{"compound": "interstitial O in non-crystalline In-Zn oxide of metal ratio In:Zn = 5:1", "system": "at a site where it rests at charge 0 as a peroxide ion, with O bonded to In at 2.31 Å, In at 2.36 Å, In at 2.42 Å, and O bonded to Zn at 2.06 Å, In at 2.20 Å, In at 2.39 Å, Fermi level at the conduction band minimum, against ½O2", "method": "DFT (r2SCAN)", "remark": "a learned potential made the glass; not checked against measurements, and a related check on crystals missed; a single hole may be bound too weakly; one site in one model; a lower form of another sort isn't counted", "E_form, charge state -1 [eV]": 0.46}
{"compound": "4H-SiC", "space_group": "P63mc", "system": "Cl on C's site next to Sc on Si's site, 4H polytype, charge +1, spin 1/2, on the quasi-cubic site of C and the quasi-cubic site of Si, about Cs symmetry, nucleus: Si with 4 C at 1.89 to 1.90 Å and 1 Si at 2.61 Å, 2.61 Å from the atom with the most spin, mean of 2 alike", "method": "hybrid DFT (HSE06)", "remark": "the isotropic part lacks core polarization", "weakest principal silicon-29 hyperfine coupling [MHz]": -13.5, "intermediate-magnitude principal value of the ²⁹Si hyperfine tensor [MHz]": -13.9, "²⁹Si A-tensor eigenvalue of greatest magnitude [MHz]": -19.0}
{"compound": "clean (111) surface of iridium", "system": "Mg atom (in C5H5Mg; bonded to 5 C, and to 3 Ir of the surface) of reacted MgCp2 (split into C5H5Mg (on Ir) and C5H5 (on Ir)), 0.98 nm⁻² coverage", "method": "PBEsol ΔSCF on r²SCAN+rVV10 geometries", "remark": "its lab check passed, but had no case like this; its calibration, in a metal, may not carry over; other products may be lower", "Mg 2p3/2 core-level binding energy relative to E_F (calibrated against one experimental peak) [eV]": 49.45}
{"compound": "bilayer of a-SiO2 on top of a-InGaZnO4", "system": "O vacancy with added N (charge +1; 0.3 Å into the amorphous InGaZnO4 from the interface; nearest its centre are N at 0.0 Å, O at 1.5 Å and Si at 1.8 Å) in a stack", "method": "PBEsol on HSE06 geometries", "remark": "atoms' shifts narrowly missed their lab check; one small model of the interface; includes a wider rearrangement of the stack", "defect-induced O 1s core-level binding-energy shift without final-state effects, for an individual atom 1.5 Å from the defect centre [eV]": 1.46, "defect-induced Si 2p core-level binding-energy shift without final-state effects, for an individual atom 1.8 Å from the defect centre [eV]": 0.35, "defect-induced Zn 2p core-level binding-energy shift without final-state effects, for an individual atom 1.9 Å from the defect centre [eV]": 0.60, "defect-induced In 3d core-level binding-energy shift without final-state effects, for an individual atom 2.3 Å from the defect centre [eV]": 0.28, "defect-induced O 1s core-level binding-energy shift without final-state effects, for an individual atom 2.7 Å from the defect centre [eV]": 0.17, "defect-induced Ga 2p core-level binding-energy shift without final-state effects, for an individual atom 2.7 Å from the defect centre [eV]": 0.28}